DFT results

In3SbBi2 in Pmm2, no. 25, (001)-plane biaxial strain: -2%
functional: PBE+D3
remark: doubtful
density of states within about 0.4 eV of the Fermi energy: 0.261 states/eV per atom
E_strained − E_unstrained: 4.339 meV per atom

tungsten mononitride in P-6m2, no. 187, in the TaN lattice
functional: DFT (PBEsol)
density of states within about 0.2 eV of the Fermi energy: 0.518 states/eV per atom
Fermi-surface average of v_F: 6.889 10⁵ m/s
G_Hill: 139.7 GPa
Young's modulus (Voigt–Reuss–Hill average): 365.7 GPa
elastic modulus C11: 544.5 GPa
elastic modulus C12: 144.7 GPa
experimental value: unstrained WN (phase not stated): Young's modulus = 390 GPa (single crystal)

YHfRu2 in P4/mmm, no. 123
functional: PW91
density of states within about 0.2 eV of the Fermi energy: 0.412 states/eV per atom
Fermi-surface average of v_F: 6.854 10⁵ m/s

3C-carborundum
functional: GFN1-xTB (tight binding)
calculated minimum direct band gap: 3.830 eV
experimental value: smallest direct gap = 6.0 eV (3C, 298 K)

La3CrPbO8 in Cmcm, no. 63
functional: PBE+U
calculated k-mesh bandgap (can be wider than the actual bandgap, values under 0.1 eV given as 0): 1.00 eV

AgCu2Sn in Pm, no. 6
functional: PET-OMAD-S (machine-learned potential)
remark: without LO-TO splitting
ω_max(Γ): 200 cm^-1

La3BiAl2O9 in P4/mmm
functional: DFT (PBE)
enthalpy of formation: -2.62 eV atom⁻¹

Na3Ca2Cl7 in I4/mmm
functional: DFT (PBEsol)
average volume per atom: 28.5 Å^3/atom

rhombohedral silver bismuth diselenide, uniaxial [11-20] strain of +3.6%, laterally clamped
functional: DFT (PBEsol)
wavenumber of the lowest-lying optical phonon at the Brillouin zone centre (negative if imaginary): 49.64 cm^-1

cubic caesium tin iodide
functional: DFT (PBEsol)
speed of sound (longitudinal, polycrystalline): 2.551 km/s
transverse acoustic velocity v_T in polycrystalline form: 1.360 km/s
θ_D from the mean sound velocity: 125.6 K

CsSnClIBr in P4/mmm, no. 123, -2.4% [100] uniaxial strain
functional: PET-OMAD-S (machine-learned potential)
E_strained − E_unstrained: 3.602 meV per atom
uniaxial stress (tension positive): -1.280 GPa

β-iron monoboride, non-spin-polarized
functional: DFT-LDA
remark: doubtful: it includes the strain energy of another functional's geometry
energy difference E − E(FM start): 70.86 meV per Fe atom